{"compound": "SnSi2Ge3", "space_group": "P21, No. 4", "system": "niobium incorporated on the tin sublattice (NbSn), 1/4 substitution", "method": "PBEsol", "remark": "doubtful", "substitution energy [eV]": 2.63}
{"compound": "Cu2HgSnTe4", "space_group": "I-42m", "system": "P substituting for Hg, 1 in 4", "method": "r²SCAN+D3(BJ)-ATM", "substitution energy [eV]": 2.18}
{"compound": "ordered Sn0.25Ge0.75O2", "space_group": "C2/m, No. 12", "system": "vanadium incorporated on the germanium sublattice (site 2 of 2), 1/9 substitution", "method": "LDA", "remark": "doubtful: it includes the strain energy of another functional's geometry", "substitution energy [eV]": -1.90}
{"compound": "germanium diselenide (GeSe2)", "space_group": "I-42d, No. 122", "system": "sulfur incorporated on the selenium sublattice (SSe), 1/32 substitution", "method": "HSE06", "substitution energy [eV]": -0.08}
{"compound": "Ga4N3As", "space_group": "Cm, No. 8", "system": "lead incorporated on the gallium sublattice (PbGa) (next to 3 N), 1/16 substitution", "method": "OFR2", "remark": "doubtful: it includes the strain energy of another functional's geometry", "substitution energy [eV]": 3.14}
{"compound": "manganese aluminum boride (Mn2AlB2)", "space_group": "P4/mbm, No. 127", "system": "titanium incorporated on the manganese sublattice (TiMn), 1/12 substitution", "method": "r2SCAN", "remark": "doubtful: it includes the strain energy of another functional's geometry", "substitution energy [eV]": -0.49}
{"compound": "CsTi5Se8", "space_group": "C2/m, No. 12", "system": "bromine incorporated on the selenium sublattice (BrSe) (site 3 of 4), 1/16 substitution", "method": "PET-OMAD-S (machine-learned potential)", "substitution energy [eV]": 0.10}
{"compound": "AuGa5Te8", "space_group": "C2, No. 5", "system": "antimony incorporated on the tellurium sublattice (SbTe) (site 2 of 4), 1/16 substitution", "method": "PET-MAD-S 1.6+D3(BJ) (machine-learned potential)", "substitution energy [eV]": 0.89}